Simulation summary

| formula | symmetry | theory | remark | ω$_{max}$(Γ) [cm-1] |
|---|---|---|---|---|
| Sr6ScAl(BO3)6 | R-3 | r2SCANh | without LO-TO splitting | 1357 |
| KClO$_4$ (potassium perchlorate) | F$\bar{4}$3m | HSE | without LO-TO splitting | 1144 |
| zinc cobalt iron oxide (ZnCo$_3$Fe$_8$O$_{16}$) | P1 | r2SCAN+U | without LO-TO splitting | 692 |
| KSi2N3 | Cmc21 | r²SCAN | without LO-TO splitting | 1150 |
| ZrSnO4 | Cmmm | r²SCAN | without LO-TO splitting | 765 |
| La3InTe6 | P21/m | r2SCAN+rVV10 | without LO-TO splitting | 186 |
| Bi4Ta2O11 | P-1 | r2SCANh | without LO-TO splitting | 916 |
| zinc beryllium sulfide (Zn$_3$BeS$_4$) | R3m | B3LYP | without LO-TO splitting | 588 |
| O6 P1 Sr1 V1 | P2$_1$/c | r²SCAN | without LO-TO splitting | 1143 |
| LaTiO2N | I212121 | r²SCAN | without LO-TO splitting | 859 |
| Y$_4$Al$_2$O$_9$ (YAM) | P2$_1$/c | r²SCAN | without LO-TO splitting | 901 |
| aluminum chromium oxide (Al$_3$CrO$_6$) | R3 | r²SCAN | without LO-TO splitting | 741 |
| Cd1 Mg2 Se2 Te1 | Cmc2$_1$ | B3LYP | without LO-TO splitting | 277 |
| strontium gallium nitride (Sr$_3$GaN$_3$) | P6$_3$/m | r²SCAN | without LO-TO splitting | 593 |
| AgGaTe2 | I-42d | r2SCAN+rVV10 | without LO-TO splitting | 205 |
| ordered Mg$_{0.5}$Hg$_{0.5}$Se | Pmn2$_1$ | r2SCANh | without LO-TO splitting | 297 |
| lanthanum bismuth selenide (La$_3$BiSe$_6$) | Cmc2$_1$ | r²SCAN | without LO-TO splitting | 190 |
| As1 Nb1 O5 | Cc | r²SCAN | without LO-TO splitting | 1010 |
| lanthanum aluminum oxide (La$_3$AlO$_6$) | Cmc2$_1$ | r2SCANh | without LO-TO splitting | 725 |
| O6 Sb1 Sc1 Zn2 | R3 | r2SCANh | without LO-TO splitting | 739 |
| CaIn2O4 | Pnma | r²SCAN | without LO-TO splitting | 657 |
| zinc beryllium telluride (Zn$_3$BeTe$_4$) | I$\bar{4}$2m | r2SCAN0 | without LO-TO splitting | 439 |
| perovskite LuGaO$_3$ | - | HSE | without LO-TO splitting | 682 |
| CdInSbTe | R3m | HSEsol | without LO-TO splitting | 187 |